MnFe4Al3 [No. 123] / DFT (r2SCAN) / n(Mn 3d) per atom summed over filled states 5.7 / centre of gravity of the occupied Mn 3d states with respect to the Fermi energy -2.86 eV / n(Fe 3d) per atom summed over filled states 6.8 / centre of gravity of the occupied Fe 3d states with respect to the Fermi energy -2.86 eV / n(Al 3p) per atom summed over filled states 2.5 / centre of gravity of the occupied Al 3p states with respect to the Fermi energy -4.30 eV
Tl3NdSb2Se6 [No. 12] / r2SCAN+rVV10 / formation energy -0.78 eV atom⁻¹
C5H5ClNO4Re [P21/c] / r2SCAN+rVV10 / n(N 2p) per atom summed over filled states 3.5 / barycentre of the filled part of the N 2p band referenced to the valence band edge Ev -6.33 eV / n(H 1s) per atom summed over filled states 0.6 / barycentre of the filled part of the H 1s band referenced to the valence band edge Ev -5.66 eV / n(Re 5d) per atom summed over filled states 3.9 / barycentre of the filled part of the Re 5d band referenced to the valence band edge Ev -4.11 eV
Y2Rh2Ga [No. 71] / DFT (r2SCAN) / shortest Rh–Ga distance 2.55 Å / shortest Y–Rh distance 2.91 Å